Crystal, Space group, Functional, Largest spin moment on one atom [μB]
trigonal Ba5O15V4, P-3m1, DFT (r2SCAN), 0.000